Calculated properties

Sr2TiMnO6 in P4/mmm | TPSS (remark: not the ground state; doubtful) | density of states within about 0.2 eV of the Fermi level: 0.050 states/eV per atom | spin polarisation near the Fermi level: 15.97 %
rhombohedral AsBrZn₂ in R-3m | DFT-r2SCAN | density of states within about 0.2 eV of the Fermi level: 0.165 states/eV per atom | mean Fermi velocity: 7.002 10⁵ m/s
cubic CN₃V₄ in Pm-3m, under uniaxial strain of -3.6% in the [001] direction | DFT-PBEsol | density of states within about 0.2 eV of the Fermi level: 0.705 states/eV per atom | uniaxial stress, positive in tension: -29.29 GPa
rhombohedral BiLaO₆Ti₂ in R32, under biaxial strain of -0.8% in the (0001) plane | SCAN | density of states within about 0.2 eV of the Fermi level: 0.446 states/eV per atom